Simulation summary

| formula | functional | remark | hop frequency per pathway along the bottom of the step at 250 °C [s⁻¹] | hop frequency per pathway along the bottom of the step at 400 °C [s⁻¹] |
|---|---|---|---|---|
| isolated In adatom at a close-packed step edge of Al(100) | transition-state theory on RPBE with r²SCAN+rVV10's prefactor | the same calculation in r2SCAN+rVV10 missed its lab check on barriers; only a scale, as the barrier is under 3 kT | 1.4e+11 | 2.4e+11 |